{"compound": "Ni3Fe2Te2O12", "space_group": "No. 1", "method": "r²SCAN", "enthalpy of formation [eV atom⁻¹]": -1.22}
{"compound": "La4Ga9Ge", "space_group": "No. 38", "method": "r²SCAN", "enthalpy of formation [eV atom⁻¹]": -0.76}
{"compound": "Mn2SiO4", "space_group": "No. 70", "method": "r²SCAN+U", "enthalpy of formation [eV atom⁻¹]": -2.51, "observed": "Mn2SiO4 (Pnma): formation enthalpy = -1730.5 kJ/mol (298 K)"}
{"compound": "WBr2F", "space_group": "No. 63", "method": "r²SCAN+U+rVV10", "enthalpy of formation [eV atom⁻¹]": -1.19}
{"compound": "Cs6O2IBr", "space_group": "P-6m2", "method": "r²SCAN+rVV10", "enthalpy of formation [eV atom⁻¹]": -1.54}
{"compound": "Na7Fe3O10", "space_group": "No. 5", "method": "r²SCAN+U", "enthalpy of formation [eV atom⁻¹]": -1.59}
{"compound": "BaZnF4", "space_group": "Cmc21", "method": "PBE", "enthalpy of formation [eV atom⁻¹]": -3.10}
{"compound": "Th3Pd3Sn2Ge", "space_group": "P63mc", "method": "r²SCAN", "enthalpy of formation [eV atom⁻¹]": -0.91}
{"compound": "Cs2Zn3S4", "space_group": "No. 21", "method": "r²SCAN", "enthalpy of formation [eV atom⁻¹]": -1.14}
{"compound": "NaCuNi2O6", "space_group": "No. 12", "method": "r²SCAN", "enthalpy of formation [eV atom⁻¹]": -1.00}
{"compound": "NaPd2AlO6", "space_group": "C2", "method": "r²SCAN+rVV10", "enthalpy of formation [eV atom⁻¹]": -1.47}
{"compound": "Ge5As2Te2", "space_group": "No. 164", "method": "r²SCAN+rVV10", "enthalpy of formation [eV atom⁻¹]": 0.10}